At the HSE06 hybrid DFT level, V_O near the GeO2/Ge(001) interface (0.8 Å into the Ge from interface 2, at a site bonded to 2 Ge) (remark: one site in one model; one charge is only metastable; not converged with the cell's size; this method missed its lab check) shows an optical (vertical) transition level ε_opt(-1→0) above the valence band edge of Ge of 0.75 eV, a relaxation energy after the vertical transition from charge -1 to 0 of 0.09 eV and a 1D configuration coordinate offset ΔQ, charge states 0/-1 of 2.9 amu^½ Å. At the HSE06 hybrid DFT level, a Ge dangling bond (backed by three Ge) near the interface of Al2O3 on Ge(001) (0.5 Å into the Ge from interface 2, the lower (001) face of Ge against Al2O3) (remark: one site in one model; this method failed its lab check on Si and SiC) shows an optical (vertical) transition level ε_opt(0→-1) above the valence band edge of Ge of 0.45 eV, a relaxation energy after the vertical transition from charge 0 to -1 of 0.38 eV and a 1D configuration coordinate offset ΔQ, charge states 0/-1 of 4.6 amu^½ Å.